Crystal & Symmetry & System & Theory & Calculated band gap E_g [eV] \\
\hline
AuPtCa4 & - & thin film exposing the (001) face, thickness: approx. 11 Å, indexing: ordered cell & HSE06 & 0.00 \\
Ir3Rh & - & (0001) film, about 11 Å thick & PBEsol & 0.00 \\
In5Co & I4/mcm & - & HSE06 & 0.00 \\
Ca4Sr3Ba2 & C2/m & - & HISS+SOC & 0.00 \\
InGaBP3 & Cm & (010) surface, 5.5 Å film & HSE06 & 0.97 \\
FeMnYSi2 & I-4m2 & - & r2SCAN & 0.00 \\
Ba2Te2SeS3 & Amm2 & - & LDA & 0.00 \\
ordered LiMg0.25Zn0.25Cd0.5As & I-42m & - & rVV10 & 0.49 \\
Cu3Ni4Ti (100) & I4/mmm & 7.3 Å thick film & HSE06 & 0.00 \\
ordered Ba0.75Sr0.25O & Cmmm & - & HSE06 & 3.39 \\
Hf2Ru & I4/mmm & - & MS0 & 0.00 \\
Ag4HfSc & P4/mmm & - & HSE06 & 0.00 \\